Computed values

Si(100)-(2×1):H with one H per dimer Si, ordered monolayer of the alkene C8H7F9 (Si-H* + R-CH=CH2 → Si-CH2CH2R*, R = 1H,1H,2H,2H-perfluorohexyl), molecular coverage 3.38 nm⁻², 2 per periodic cell by r2SCAN+rVV10 on rev-vdW-DF2 geometries (remark: not checked against measurements) -> reaction energy per molecule (from the uncoated surface and the gas, negative if favourable) -2.04 eV
the gas-phase dissociation NbF3Cl2⁺ → NbF2Cl2⁺ + F by ωB97M-V//ωB97X-D3(BJ) (remark: not checked against measurements) -> dissociation energy at 0 K 2.02 eV
bare Ru(0001), C atom (in C6H6N; bonded to N and 2 C) of the adsorbed product of the step aniline → NHPh* + H* (aniline dissociates at a bond to H), coverage 0.99 per nm² by RPBE ΔSCF on r2SCAN+rVV10 geometries (remark: its lab check passed, but had no case like this; the product may have lower forms) -> core-level C 1s binding energy (from the Fermi level, calibrated to one measured line) 285.41 eV
bare RuAl (110) substrate, surface Ru atom (bonded to 6 Al and 4 Ru, and to C and Ga of the adsorbate; 0.2 Å above the adsorbate-free surface's top heavy atom) beside reacted GaMe3 (split into CH3Ga (on Ru), CH3 (on Ru) and CH3 (on Al and Ru)), 1.00 nm⁻² coverage by RPBE ΔSCF on r2SCAN+rVV10 geometries (remark: its lab check passed, but had no case like this; other products may be lower) -> core-level Ru 3d5/2 binding-energy shift (relative to the substrate's own line) 0.30 eV
tetragonal PbTiO3, Fe at the Ti position (Fe_Ti) by r2SCAN -> distance from the Fe atom to its nearest neighbour, O (charge +1) 1.68 Å, displacement of the Fe atom from the lattice site (charge +1) 0.15 Å, distance from the Fe atom to its nearest neighbour, O (charge -2) 1.87 Å, displacement of the Fe atom from the lattice site (charge -2) 0.15 Å
Re adatom on free-standing graphene with a hexavacancy (one six-membered ring missing) whose 6 rim atoms are replaced by O by rev-vdW-DF2 on r2SCAN+rVV10 geometries (remark: not checked against measurements; a lower state that displaces an atom of the sheet isn't counted) -> barrier to pass through the sheet from its deepest site 2.47 eV
InGaZnO4 in the amorphous phase, O atom (neighbours Ga at 1.80 Å (which has 4 O), Zn at 1.99 Å (4 O), Zn at 2.04 Å (5 O)), no defects, quench no. 1, restructured to lower energy, spectral broadening 1 eV, energy calibration based on the experimental peak position of ZnO by r2SCAN with a full core hole (remark: such values missed their lab check; a learned potential made the glass) -> onset of the O K-edge absorption (where the cross-section reaches 0.25 Mb) 531.71 eV, centroid of the O K-edge absorption (over 528 to 548 eV) 538.61 eV, peak energy of the O K-edge absorption (the only peak) 536.3 eV
HfF4 adsorbed on the Mo(110)(2×1)-O surface with O in threefold hollows at 1/2 ML, molecular adsorption, coverage 0.89 nm⁻² by r2SCAN+rVV10 -> deformation energy of the surface 0.27 eV, deformation energy of the adsorbate 0.75 eV, interaction energy of the deformed adsorbate and surface -2.96 eV, nonlocal dispersion term of the adsorption energy -0.42 eV, zero-point energy change on adsorption 0.02 eV, highest harmonic wavenumber of the adsorbate 676 cm-1
Al(dmap)(CH3)2 adsorbed on Cu(111), dmap: 1-dimethylamino-2-propoxide by detailed balance with unit sticking on r2SCAN+rVV10//rev-vdW-DF2 (remark: the same calculation in rev-vdW-DF2 missed its lab check on binding energies) -> log10 of the desorption rate constant in s⁻¹ (200 °C) 5.2, log10 of the desorption rate constant in s⁻¹ (300 °C) 7.3, log10 of the desorption rate constant in s⁻¹ (400 °C) 8.8
TaCl5 bound to hydroxylated bixbyite-phase Y2O3(111), areal density of bridging OH 3.1/nm², coverage 0.52 per nm², reacted: split into TaCl4 (on O and Y) and Cl (on Y), 1 Ta-Cl bond opened by r2SCAN+rVV10 (remark: not checked against measurements; other products may be lower) -> reactive adsorption energy from the gas (negative if exothermic) -4.62 eV
Ru + Ag system (two neutral atoms in free space), head-on approach along the lowest potential curve found, at the stated c.m. energy by scalar-relativistic CCSD(T) (remark: not checked against measurements) -> distance of closest approach (at 1000 eV) 0.697 Å
wurtzite AlN with C on 2.08% of the anion sites and O on 2.08% of the anion sites, stress-free, Al48CN46O cell, single domain by PBEsol (remark: not checked against measurements) -> elastic constant C11 375 GPa, elastic constant C12 138 GPa, elastic constant C13 104 GPa, elastic constant C33 330 GPa, elastic constant C44 110 GPa
Ga(CH3)3* on clean AlN(10-10), molecular adsorption, coverage 1.08 nm⁻² by r2SCAN+rVV10 (remark: not checked against measurements; partly dissociated, with a bond stretched by over 18%; at best metastable, as a reacted form is lower in r2SCAN+rVV10) -> adsorption energy (negative if bound) -2.10 eV
amorphous SiO2 with 4.1×10¹⁴ OH/cm², reaction O-[C3H9Si]* + AlMe3 → O-AlMe2* + [C3H9Si]Me (AlMe3 = trimethylaluminium) at a full inhibitor layer of (dimethylamino)trimethylsilane (bound by SiMe3(NMe2) + H* → SiC3H9* + C2H7N; 2.8 per nm²), 1.45 nm² supercell by r2SCAN+rVV10 (remark: one patch of a glass that a learned potential made; the slab has a lower form) -> Bader charge of the reacting O atom at the transition state -1.71 e, Bader charge of the reacting Si atom at the transition state 2.87 e, Bader charge of the reacting Al atom at the transition state 2.43 e, Bader charge of the reacting C atom at the transition state -0.71 e
wurtzite GaN alloyed with Gd at 33.3% of the cation sites, (0001) growth plane, 0% biaxial strain, disorder represented by a single quasi-random Ga32Gd16N48 supercell by r2SCAN (remark: the same calculation in r2SCAN+rVV10 missed its lab check) -> optical permittivity perpendicular to c 6.23, optical permittivity along c 6.26
one added water molecule (whole or as two hydroxyls) in amorphous In-Ga oxide (In:Ga = 3:1), at a site beside a void where it rests at charge 0 as two hydroxyls, with O bonded to In at 2.17 Å, In at 2.21 Å, In at 2.23 Å, and O bonded to Ga at 1.86 Å, Ga at 2.17 Å, Fermi level at the conduction band minimum, against water vapour by HISS (remark: a learned potential made the glass; not checked against measurements, and a related check on crystals missed; without dispersion; one site in one model) -> formation energy (charge 0) -0.49 eV
the gas-phase dissociation InCl2(NiPr2) → InCl(NiPr2) + Cl by ωB97M-V//ωB97X-D3(BJ) (remark: not checked against measurements) -> bond dissociation energy at 0 K 3.86 eV
bilayer of H-WSTe (S-W-Te from the bottom) on WSe2 in AbA BcB stacking, anion positions in capital letters, lowest plane first, strained to remove the lattice mismatch by rev-vdW-DF2 (remark: not checked against measurements) -> electrostatic potential step (vacuum above minus below) 1265.8 mV, interlayer shear mode of rigid layers 16.5 cm-1, interlayer breathing mode of rigid layers 26.6 cm-1
a-InGaZnO (In:Ga:Zn = 10:1:1), In atom (bonded to 5 O; 3.89 Å from the defect) at interstitial H (charge +1; as a hydroxyl; nearest metals Ga at 2.4 Å, In at 2.6 Å, In at 2.9 Å, In at 3.1 Å and In at 3.3 Å) by LAK on r2SCAN geometries (remark: such values missed their lab check, which had only other elements; a learned potential made the glass; includes a lasting rearrangement of the glass) -> quadrupole coupling C_Q of ¹¹⁵In -153 MHz
monoclinic HfO2 (P21/c), O–H complex (O_i–H_i), charge +1, at a 3-fold site of O, C1 symmetry, local vibrational mode: the 3rd highest of 4, mainly a stretch of O-O by r2SCAN -> share of the mode's kinetic energy (on the defect's O) 0.49, share of the mode's kinetic energy (on an O 1.49 Å from the defect's O) 0.49
gas-phase ion-pair formation e⁻ + MoOCl(NEtMe) → MoO(NEtMe)⁺ + Cl⁻ + e⁻ by r2SCAN-D4//ωB97X-D3(BJ) (remark: not checked against measurements; a ground state's spin is unsure) -> thermochemical threshold energy at 0 K 8.09 eV
antipolar orthorhombic (Pbca) ZrO2 with Y on 3.12% of the cation sites, Sc on 3.12% of the cation sites and compensating vacancies on 1.56% of the O sites, stress-free, one quasi-random Zr30YScO63 cell by LDA (remark: not checked against measurements) -> energy relative to the polar Pca21 phase -9.1 meV per formula unit
the aqueous oxidation of the Ge-Si bond of GeH2(SiH3)-SiH3 (a cluster model of SiGe) by H2O2 with H3O⁺, 3 further explicit waters, etchant at 1 mol/L, its parts already together, one-step oxidation by r2SCAN-D4/SMD//B3LYP-D4 (remark: this method missed its lab check) -> Gibbs energy of the reactant complex relative to the separated reactants (25 °C) 27.1 kJ/mol, Gibbs energy of the transition state relative to the separated reactants (Ge-O forms, Si-O forms, Ge-Si breaks, O-O breaks and 2 H transfers, 25 °C) 84.1 kJ/mol, Gibbs energy of the product complex relative to the separated reactants (25 °C) -400.0 kJ/mol
reaction CNH2* → NH2* + C* on Si-terminated HfSi(210) (axes b < c < a) by harmonic transition-state theory on rev-vdW-DF2 (remark: this method missed its lab check on barriers) -> log10 of the forward rate constant in s⁻¹ (200 °C) -0.9, log10 of the forward rate constant in s⁻¹ (300 °C) 1.8, log10 of the forward rate constant in s⁻¹ (400 °C) 3.7